Simulation summary

ωB97M-V//ωB97X-D3(BJ) predicts that gaseous GaClI2 (name: chlorodiiodogallium) has a vertical ionization energy of 9.89 eV.
PW6B95-D3(BJ)//ωB97X-D3(BJ) gives the protonolysis reaction Rh(CH2CHCH2)3(g) + HCOOH(g) → Rh(CH2CHCH2)2(HCOO)(g) + CH3CHCH2(g) (remark: the same calculation in ωB97M-V missed its lab check on activation energies; part of the path wasn't followed, so the barrier may be higher) an activation enthalpy at 298 K (from separated reactants, singlet path) of 54.2 kJ/mol.
r²SCAN gives interstitial Rh in RhAl (Pm-3m) (remark: not checked against measurements) an effective formation energy (stoichiometric crystal at 300 °C) of 7.44 eV.
r2SCAN+rVV10 predicts that MoO2Cl2 adsorbed on a full inhibitor layer of chlorotrimethylsilane (bound by SiMe3Cl → SiC3H9* + Cl*; 2.0 per nm²), less one molecule per cell, on bare Mo(110) (1.54 nm² cell) has a shortest distance from the molecule's O to the surface's Mo of 2.09 Å, a shortest distance from the molecule's Mo to the surface's Mo of 2.47 Å, a height of the precursor's Mo above the undisturbed layer's top heavy atom of -1.5 Å and a net Bader charge of the adsorbed molecule of -2.54 e.